Computed values

According to harmonic transition-state theory on rev-vdW-DF2, the reaction AlCl3* + CuCl* → AlCl4* + Cu* on the Al-terminated θ-CuAl2(001) surface (remark: this method missed its lab check on barriers; the surface itself rearranges) has a log10 of the site-normalized forward rate constant in s⁻¹ at unit coverages, 200 °C of 5.7, a log10 of the site-normalized forward rate constant in s⁻¹ at unit coverages, 300 °C of 6.8, a log10 of the site-normalized forward rate constant in s⁻¹ at unit coverages, 400 °C of 7.6 and a log₁₀(k_−1/s⁻¹), reverse step, per site with θ = 1 for each reacting adsorbate, T = 300 °C of 7.9. According to harmonic transition-state theory on rev-vdW-DF2, F–Si bond cleavage in adsorbed SiF on Rh(111), leaving F* and Si* (remark: this method missed its lab check on barriers) has a base-10 logarithm of the forward reaction rate constant in s⁻¹ at 200 °C of -7.4, a base-10 logarithm of the forward reaction rate constant in s⁻¹ at 300 °C of -3.8, a base-10 logarithm of the forward reaction rate constant in s⁻¹ at 400 °C of -1.3 and a log₁₀(k_−1/s⁻¹), reverse step, per site with θ = 1 for each reacting adsorbate, T = 300 °C of 11.4.